Simulation summary

- Y4Al2O (I4/mmm), (100) surface, 11.4 Å film: PBEsol N(E) within ~0.2 eV of EF 0.828 states/eV per atom